- PtSn4 (space group Ccce), (110) surface, 8.5 Å film: DFT-PBEsol (remark: doubtful: it includes the strain energy of another functional's geometry) surface energy 0.69 J/m²